First-principles data

## the reaction SiCl* + H* → HCl* + Si* on Rh(211)
optB88-vdW//rev-vdW-DF2 results
remark: the same calculation in rev-vdW-DF2 missed its lab check; the path may rise further; only an estimate, as no saddle converged; a reactant or product has no intact minimum
activation barrier from the separately adsorbed reactants: 3.02 eV

## zinc-blende Si₀.₅Ge₀.₅, boron–vacancy complex (B_Si–V_Ge), ordered alloy, total magnetic moment 0 μB for q = -1 and 1 μB for q = -2
HISS results
remark: the same atoms are lower as another defect; the spin is unsure; the pair isn't bound at some charges; this method missed its lab check
transition level above valence band (-1/-2): 1.12 eV
transition level below conduction band (-1/-2): 0.23 eV

## gas-phase silylation Ir(acac)(CO)2 + SiH4 → Ir(SiH3)(CO)2 + Hacac, Hacac: acetylacetone (enol), acac: acetylacetonate
r2SCAN-D4//ωB97X-D3(BJ) results
remark: not checked against measurements
reaction enthalpy at 298 K: 134.0 kJ/mol

## gas-phase fragmentation of precursor ion RuI(CO)₃⁺ to product ion RuI(CO)₂⁺ and neutral CO
ωB97M-V//ωB97X-D3(BJ) results
remark: not checked against measurements
dissociation energy at 0 K: 1.68 eV

## ZrO₂ (100) surface (polar orthorhombic phase, space group Pca2_1, No. 29), polar axis c, with water at a chemical potential of -1.0 eV from a free molecule's energy at 0 K, lowest termination found
r2SCAN+rVV10 results
remark: not checked against measurements
water coverage: 3.9 H2O per nm²

## nickel vacancy at the silicon-terminated (101) face of NiSi in the MnP structure, topmost atoms moved to the most favorable positions found, as-cut periodicity retained
r2SCAN results
remark: not checked against measurements; a lower path may exist; may depend on the cell's size; this form of the face wouldn't be stable in equilibrium
Vineyard attempt frequency (across [010]): 150 THz
magnitude of the saddle's imaginary frequency (across [010]): 2.9 THz

## Si(100)-(2×1) surface with one NH₂ and one H per dimer (all NH₂ on the same side of the dimer row), etch step (*Si)2(*SiH)Si(NH2) + H2O(g) → (*Si)2(*SiH)Si(OH) + NH3(g) (H2O replacing NH2), 1.18 nm² surface cell
transition-state theory on rev-vdW-DF2//r2SCAN+rVV10 results
remark: r2SCAN+rVV10 missed its lab check on barriers
log10 of the rate of crossing the barrier in s⁻¹ (from the gas at 1 Torr, per free site, 25 °C): -3.8
log10 of the rate of crossing the barrier in s⁻¹ (from the gas at 1 Torr, per free site, 250 °C): -1.6
log10 of the rate of crossing the barrier in s⁻¹ (from the gas at 1 Torr, per free site, 600 °C): -0.4
log10 of the rate constant of crossing the barrier in s⁻¹ (from the adsorbed state, 25 °C): -1.5
log10 of the rate constant of crossing the barrier in s⁻¹ (from the adsorbed state, 250 °C): 3.9
log10 of the rate constant of crossing the barrier in s⁻¹ (from the adsorbed state, 600 °C): 6.7

## gaseous Y(SiH3)Cl2, name: dichloro(silyl)yttrium
ωB97M-V//ωB97X-D3(BJ) results
change in the cation's energy on relaxing from the neutral's geometry: -0.77 eV
change in the anion's energy on relaxing from the neutral's geometry: -0.13 eV

## dissociation of adsorbed CH₃C(CH₂)N into adsorbed CH₃CN and CH₂ on the Si-terminated CoSi₂(111) surface
harmonic transition-state theory on r2SCAN+rVV10//rev-vdW-DF2 results
remark: the same calculation in rev-vdW-DF2 missed its lab check on barriers
log10 of the forward rate constant in s⁻¹ (200 °C): -2.8
log10 of the forward rate constant in s⁻¹ (300 °C): -0.1
log10 of the forward rate constant in s⁻¹ (400 °C): 1.9
log10 of the backward rate constant in s⁻¹ (300 °C, per site at unit coverages): 5.4

## gas-phase ion-pair formation e⁻ + SbH2(NHMe) → SbH(NHMe)⁺ + H⁻ + e⁻
PBE0-D3(BJ)//ωB97X-D3(BJ) results
remark: not checked against measurements
thermochemical threshold energy at 0 K: 8.98 eV

## amorphous TiO2 with 4.1 OH per nm², tetrakis(dimethylamido)titanium adsorbed on a full inhibitor layer of aniline (bound by aniline + OH* → C6H6N* + H2O; 2.7 per nm²), 1.46 nm² cell
optB88-vdW//r2SCAN+rVV10 results
remark: not checked against measurements; it binds more strongly between the inhibitors; one patch of a glass that a learned potential made
molecular adsorption energy (negative if bound): -1.54 eV

## gas-phase dissociation ZrF4(SMe2) → ZrF3(SMe2) + F
B2GP-PLYP-D3(BJ)//ωB97X-D3(BJ) results
remark: not checked against measurements
bond dissociation energy at 0 K: 6.74 eV

## the reaction Ir(EtCp)(cod)* → Ir(EtCp)* + cod* on Ir(111) precovered with 7.4 O per nm², 1.61 nm² cell, cod: 1,5-cyclooctadiene
harmonic transition-state theory on RPBE//rev-vdW-DF2 results
remark: includes a transfer of charge that depends on the cell, and is probably overstated; DFT didn't follow the whole path; may be too fast, as any rise to the separated fragments isn't counted; the reactant is unbound in this method, so this means little
log10 of the forward rate constant in s⁻¹ (200 °C): -7.2
log10 of the forward rate constant in s⁻¹ (300 °C): -3.6
log10 of the forward rate constant in s⁻¹ (400 °C): -1.0

## (110) surface of molybdenum with a 2×1 superstructure of oxygen in threefold hollows at half-monolayer coverage, surface O atom (bonded to 3 Mo, and to Hf of the adsorbate; 0.1 Å above the adsorbate-free surface's top heavy atom; one of 2 alike) beside intact adsorbed HfBr4, at a coverage of 0.89/nm²
r2SCAN on r2SCAN+rVV10 geometries results
remark: partly dissociated, with a bond stretched by over 18%
Bader charge of O (ground state): -1.21 e
Bader charge of O (with the core hole, counting its charge): -0.81 e
range of the initial-state O 1s shifts over the like atoms (highest less lowest): 0.17 eV

## HfO₂/GaN(0001) interface, Hf atom (bonded to 6 O at 2.00 to 2.20 Å; 1.9 Å into the amorphous HfO2 from the interface at the Ga face (0001) of GaN) in a stack
r2SCAN ΔSCF on HSE06 geometries results
remark: atoms' shifts narrowly missed their lab check; one small model of the interface; the frozen core made Hf's shifts 21% too large in test molecules
core-level Hf 4f binding-energy shift (relative to the mean line inside the amorphous HfO2): -0.01 eV

## the gas-phase reaction Sn(OH)2 → Sn(OH) + OH
PBE0-D3(BJ) results
remark: not checked against measurements
bond dissociation enthalpy at 298 K: 389.8 kJ/mol
reaction entropy at 298 K and 1 bar: 146 J/(mol K)

## gallium zinc oxide (amorphous, 2 Ga per 1 Zn), O atom (bonded to 3 Ga; 3.27 Å from the defect) at an O vacancy holding two H (charge +2; as one H on metal and a hydroxyl; the missing O was bonded to 3 Ga; nearest metals Ga at 1.6 Å, Ga at 2.0 Å, Ga at 2.3 Å, Zn at 3.1 Å and Ga at 3.2 Å)
HSE06 on r2SCAN geometries results
remark: such values missed their lab check; a learned potential made the glass
quadrupole coupling C_Q of ¹⁷O: 5.18 MHz

## non-crystalline Al₂O₃ with 7.2 surface OH groups per square nanometer, reaction O-H* + Hf(NMe2)4 → O-Hf(NMe2)3* + HNMe2 (Hf(NMe2)4 = tetrakis(dimethylamido)hafnium) at a full inhibitor layer of butylphosphonic acid (bound by BuPO3H2 + OH* → PC4H10O3* + H2O; 5.4 per nm²), less one molecule per cell,, in-plane cell area 1.11 nm², pressure of the gas 10 Pa
transition-state theory on HSE06-D3(BJ)//r2SCAN+rVV10 results
remark: not checked against measurements; from a constrained structure, not a true saddle; one patch of a glass that a learned potential made; the final products' energy is unknown; the reference layer relaxed to a lower form; the slab has a lower form; with estimated vibrations
log10 of the net rate per site in s⁻¹, ignoring competing reactions (150 °C): -67.3
log10 of the net rate per site in s⁻¹, ignoring competing reactions (250 °C): -55.5
log10 of the net rate per site in s⁻¹, ignoring competing reactions (350 °C): -47.4

## m-HfO₂, aluminum–aluminum complex (Al_Hf–Al_Hf), charge -2, atom: Al with 6 O at 1.87 to 2.21 Å, part of the defect
PBEsol ΔSCF on r2SCAN geometries results
remark: such values missed their lab check, which had only other elements
core-level Al 2p binding-energy shift (relative to Al on Hf's site at charge -1): -0.42 eV

## adsorbate reaction SiCl* + H* ⟶ HCl* + Si* on the (111) surface of copper
optB88-vdW//rev-vdW-DF2 results
remark: not checked against measurements
reaction energy (each species adsorbed separately): 1.33 eV

## SrRuO₃/t-PbTiO₃ (P4mm)/SrRuO₃ (001) junction with RuO₂-terminated electrodes at zero bias (short circuit), thickness 13 cation planes, terminated by PbO, SrRuO₃ in the cubic perovskite structure strained to match the ferroelectric, abrupt junctions, single-domain state
TASK on r2SCAN+rVV10 geometries results
remark: the same calculation in HSE06 missed its lab check; a band edge is near the Fermi level in r2SCAN+rVV10, so carriers may spill into the film
electron barrier (interface that the polarization points away from): 1.48 eV
electron barrier (interface that the polarization points toward): 0.28 eV
hole barrier (interface that the polarization points away from): 0.99 eV
hole barrier (interface that the polarization points toward): 2.19 eV

## W(110)–monoclinic HfO₂(010)–W(110) junction with O added at an areal density of 5.6 nm⁻², O atom (bonded to 3 Hf at 2.06 to 2.15 Å; 4.6 Å into the monoclinic HfO2(010) from the electrode's outer plane) in a stack
r2SCAN ΔSCF results
remark: atoms' shifts narrowly missed their lab check; one small model of the interface; the shift's zero is unsure by a few tenths of an eV
core-level O 1s binding-energy shift (relative to the mean line 3 to 5.5 Å from the metal in the monoclinic HfO2(010)): -0.25 eV

## initially clean Ge(100)-p(2×2) with buckled dimers after adsorption of 3.1 Br atoms per nm², reaction HBr(g) → Br(surface) + 1/2 H2(g), 1.28 nm² surface cell
r2SCAN+rVV10 results
remark: this method missed its lab check on metals
mean reaction energy (from zero up to this coverage): -1.49 eV

## isolated system of one neutral xenon atom and one neutral lanthanum atom, lowest electronic state found, classical scattering, repulsive part of the potential, La projectile on a stationary Xe target, lab-frame energy
scalar-relativistic r2SCAN results
remark: not checked against measurements
nuclear stopping cross section (at 206 eV): 706 eV Å²
nuclear stopping cross section (at 617 eV): 1270 eV Å²
nuclear stopping cross section (at 2058 eV): 2250 eV Å²
nuclear stopping cross section (at 6174 eV): 3550 eV Å²

## amorphous Si4O5N2, one He atom, at one cell's bottleneck, in a ring of 6 Si, 1 N and 5 O atoms, centred 2.13 Å from the nearest atom of the undisturbed glass, closest contact He to O 2.27 Å
PBE0-D3(BJ) on r2SCAN+rVV10 geometries results
remark: not checked against measurements; a learned potential made the glass
barrier to permeation (highest point of the easiest path through the glass, relative to the free gas): 0.38 eV
barrier to diffusion (highest point of the easiest path through the glass, relative to the lowest site): 0.43 eV

## a-InGaZnO₄ (cooling rate 270 K/ps), O atom (bonded to 3 In and 1 Ga; 2.74 Å from the defect) at an O vacancy holding one H (charge +1; as H on metal; the missing O was bonded to 2 In and 1 Ga; nearest metals Ga at 1.9 Å, In at 2.1 Å, In at 2.5 Å, Ga at 3.5 Å and In at 3.5 Å)
r2SCAN results
remark: such values missed their lab check; a learned potential made the glass
quadrupole coupling C_Q of ¹⁷O: 3.13 MHz
field-gradient asymmetry η: 0.21

## CH₂NCCH on Al/Co-terminated CoAl(110)
RPBE//rev-vdW-DF2 results
remark: the same calculation in rev-vdW-DF2 missed its lab check on binding energies
harmonic free energy of adsorption at 10 Pa (200 °C): -0.78 eV
harmonic free energy of adsorption at 10 Pa (300 °C): -0.48 eV
harmonic free energy of adsorption at 10 Pa (400 °C): -0.18 eV

## aqueous cleavage of the Si-C bond of Si(CH2SiH3)(OH)2-CH2SiH3 (a cluster model of SiC or SiCO) by water (helped by H2PO4⁻), dissociative mechanism, 3 additional explicit waters, etchant concentration 1 mol/L
PBE0-D3(BJ)/SMD//B3LYP-D4 results
remark: this method missed its lab check
Gibbs energy barrier at 25 °C (largest rise from the reactants or any minimum reached first): 141.1 kJ/mol
log10 of the Eyring rate per bond in s⁻¹ (25 °C, 1 mol/L of etchant): -11.9

## loss of H⁺ and H₂O from the neutral complex [Ge(H₂PO₄)(OH)₃(H₂O)] to form [Ge(HPO₄)(OH)₃]⁻ in water, ligand, in any protonation state: phosphate
PBE0-D3(BJ)/SMD//B3LYP-D4 with no outer waters and a literature proton hydration energy results
remark: the same calculation in ωB97M-V/SMD missed its lab check; the method's mean absolute error on like measurements is 4.1 log units
pKa at 25 °C: -0.3

## the aqueous cleavage of the Si-O bond of Si(OSiH3)3-OSiH3 (a cluster model of SiO2) by HF with H3O⁺, 3 further explicit waters, etchant at 1 mol/L, its parts already together, associative path
ωB97M-V/SMD//B3LYP-D4 results
remark: this method missed its lab check
electronic energy of the reactant complex relative to the separated reactants: -32.0 kJ/mol
electronic energy of the first transition state relative to the separated reactants (Si-F forms and 2 H transfers): -7.6 kJ/mol
electronic energy of the first intermediate relative to the separated reactants (adduct): -25.6 kJ/mol
electronic energy of the second transition state relative to the separated reactants (H transfer): -24.7 kJ/mol
electronic energy of the second intermediate relative to the separated reactants (adduct): -29.4 kJ/mol
electronic energy of the third transition state relative to the separated reactants (Si-O breaks): -27.7 kJ/mol

## layered hexagonal (held flat) AlN with Ca on 8.33% of the cation sites and Ta on 4.17% of the cation sites, stress-free, one quasi-random Al42Ca4Ta2N48 cell
r2SCAN+rVV10 results
mean Bader charge of Al: 2.52 e
mean Bader charge of Ca: 1.39 e
mean Bader charge of Ta: 2.55 e
mean Bader charge of N: -2.42 e

## wurtzite GaN (P63mc), interstitial N, charge +2, C1 but nearly Cs symmetry, local vibrational mode: the highest of 3, mainly a stretch of N-N
r2SCAN results
share of the mode's kinetic energy (on the defect's N): 0.51
share of the mode's kinetic energy (on an N 1.19 Å from the defect's N): 0.49
angle of the motion from the c axis (for the defect's N): 56 degrees